First-principles data

1. Mg2CdSc6Hg3 (Cmmm), on the lattice of Mg2CdSc6Zn3: LDA N(E) within ~0.4 eV of E<sub>F</sub> 1.003 states/eV per atom
2. tetragonal Nb<sub>2</sub>Pb (I4/mmm): r2SCAN-L mean atomic volume 20.0 Å³ per atom